compound  system  theory  remark  transition level above valence band of amorphous Al2O3 (0/-1) [eV]
oxygen vacancy with incorporated hydrogen near the interface between amorphous Al<sub>2</sub>O<sub>3</sub> and the amorphous SiO<sub>2</sub> beneath it  a-Al<sub>2</sub>O<sub>3</sub> side of interface 1, d = 2.6 Å  DFT (r2SCAN)  one site in one model; a metastable level in HSE06; the glass itself may hold the carrier; includes a wider rearrangement of the stack; an unsure charge correction; the same calculation in HSE06 missed its lab check  3.48